First-principles data

According to r2SCAN+rVV10, the band of the Si-O stretch of OH bonded to Si (one mode per cell) at the reacting site after the step Hf-O-H* + Ti(OMe)4 → Hf-O-Ti(OMe)3* + MeOH (earlier: HfCl4 binds at O-H and loses Cl as HCl, then H2O replaces the grafted group's Cl with OH, releasing HCl (three times)) on hydroxylated (101) face of α-cristobalite SiO2 with 4.9 OH nm⁻² present as single silanols (lateral cell size 1.6 nm²) (remark: not checked against measurements; the product may have lower forms) has an infrared intensity I_⊥ (per cell, field perpendicular to the surface plane) of 54 km/mol.
At the PBEsol level, the band of the Ga-O stretch of OH bonded to Ga (2 modes per cell) at the reacting site after the step O-HfCl3* + H2O → O-HfCl2(OH)* + HCl (earlier: HfCl4 binds at O-H and loses Cl as HCl) on amorphous InGaZnO4 with 6.9 OH/nm² (lateral cell size 1.2 nm²) (remark: not checked against measurements; one small patch, and a learned potential made the glass; other bonds also changed, which the equation doesn't show; the product may have lower forms) shows an infrared intensity I_⊥ (per cell, field perpendicular to the surface plane) of 16 km/mol.
According to r2SCAN+rVV10, the band of the wag of NH2 bonded to two Si (mixed with the twist of NH2 bonded to two Si; one mode per cell) at the reacting site before the step N-MoCl4* + NH3 → N-MoCl3(NH2)* + HCl (earlier: MoCl5 binds at N-H and loses Cl as HCl; one surface proton had also moved) on β-Si3N4(0001) with 6.0 NH2/nm² and 6.0 NH/nm² (lateral cell size 1.5 nm²) (remark: not checked against measurements) has an infrared intensity I_⊥ (per cell, field perpendicular to the surface plane) of 14 km/mol.
At the rev-vdW-DF2 level, the band of the antisymmetric deformation of SiH3 bonded to Ge (2 modes per cell) at the reacting site after the step SiH4(g) → SiH3* + H* (at neighbouring atoms of two dimers in one row (bare Ge and bare Ge)) on clean 2×1-reconstructed Si(001) surface (lateral cell size 2.4 nm²) (remark: not checked against measurements; the product may have lower forms) shows an infrared intensity I_⊥ (per cell, field perpendicular to the surface plane) of 1.4 km/mol.